Computed values

4H-SiC in P63mc, Mg on Si's site next to vanadium (V, which isn't a vacancy) on Si's site, 4H polytype, charge 0, spin 1/2, on the hexagonal site of Si and the quasi-cubic site of Si, about C1 symmetry, nucleus: Si with 4 C at 1.85 to 1.89 Å, 1.85 Å from the atom with the most spin, the higher in isotropic coupling's size of 2 such by DD-PBE0 on HSE06 geometries (remark: the isotropic part lacks core polarization) → isotropic ²⁹Si hyperfine coupling a 24.9 MHz, axial ²⁹Si hyperfine coupling b (A∥ = a + 2b) -1.76 MHz
diamond cubic Si in Fd-3m, Au on Si's site next to S on Si's site, charge 0, spin 1/2, about Cs symmetry, nucleus: Si with 4 Si at 2.32 to 2.36 Å, 3.83 Å from the atom with the most spin, mean of 2 alike by PBEsol on HSE06 geometries (remark: the isotropic part lacks core polarization) → isotropic ²⁹Si hyperfine coupling a -19.9 MHz, axial ²⁹Si hyperfine coupling b (A∥ = a + 2b) -2.27 MHz